Simulation summary

Compound	Space group	Case	Functional	Remark	Result
potassium periodate	I41/a	Nd on the K site (NdK), chemical potentials set by the host's decomposition products	r2SCAN with HSE06 band edges	further charges may be stable	formation energy with Fermi level at valence band top (charge +2) -3.95 eV
Ca2SiS4	Pnma	La on Ca's site, site 4c at 0.23 0.25 0.48, in the growth that favours it most	r2SCAN with HSE06 band edges	further charges may be stable	formation energy with Fermi level at valence band top (charge +1) -1.76 eV
BiSb3Te6	Cm	Pb on the Bi site (PbBi), under the most favorable growth conditions for the defect	r2SCAN+rVV10 with HSE06 band edges	-	formation energy with Fermi level at valence band top (charge 0) 0.15 eV; formation energy with Fermi level at valence band top (charge -1) 0.15 eV
CsHoCdTe3	Cmcm	Te vacancy (VTe), Wyckoff position 8f (0, 0.38, 0.54), at the chemical potential limit most favorable to the defect	r2SCAN+rVV10 with HSE06 band edges	further charges may be stable	formation energy with Fermi level at valence band top (charge +2) 0.35 eV; formation energy with Fermi level at valence band top (charge +1) 0.87 eV; formation energy with Fermi level at valence band top (charge 0) 1.42 eV